B3LYP-D4/C-PCM with no outer waters run on [Ru(C2H7NO)(H2O)4]3+ in water, octahedral, doublet, ligand bound by 1 alcohol OH and 1 amine N, protonated at coordinated alcohol O; ligand, in any protonation state: ethanolamine finished: bond length from Ru to the ligand's alcohol OH = 2.035 Å, Ru–N(amine) distance = 2.073 Å, shortest Ru–O(water) distance = 2.032 Å, maximum Ru–O distance to coordinated water = 2.131 Å